DFT results

Sc2Ti6WN9 [R3m], neutral N vacancy, N-rich by r²SCAN → E_f 1.01 eV
Li3Ag9Te2 [P21/m], neutral Li vacancy, Li-rich by r²SCAN (remark: relaxed again into space group P4/nmm) → E_f 1.35 eV
CuSc3O6 [R-3], neutral O vacancy, O-rich by r²SCAN → E_f 2.41 eV
ordered inverse spinel magnesium orthostannate [P4_122], neutral O vacancy, O-rich growth conditions by r²SCAN → E_f 5.15 eV
CoW31N48 [Cm], neutral N vacancy, N-rich growth conditions by r²SCAN → E_f 1.29 eV
Sc4NiPd3 [Im-3m], neutral Pd vacancy, Pd-rich growth conditions by r²SCAN → E_f 2.10 eV
CdP2H [C2/c], neutral Cd vacancy, Cd-rich growth conditions by r²SCAN → E_f 2.14 eV
Ni(VO)2(PO4)2 [P2_1/c], neutral vanadium vacancy, V-rich growth conditions by r2SCAN+U → E_f 9.81 eV